Calculated properties

Crystal & Symmetry & Functional & Elongation of the Wulff polyhedron & Flatness of the minimum-surface-energy crystal shape & Wulff-shape surface energy Σγ_hkl A$_{hkl}$/ΣA_hkl [J/m^2] & Formation energy of a 5-nanometer particle [eV/atom] & Sphericity of the equilibrium crystal shape \\
\hline
Zr$_{2}$MoSi$_{2}$ & P4/mbm, No. 127 & DFT (r2SCAN) & 1 & 1 & 2.244 & -0.542 & 0.96 \\
FeCo$_{4}$Al & C2/m, No. 12 & DFT (r2SCAN) & 1.02 & 1.01 & 2.409 & 0.015 & 0.94 \\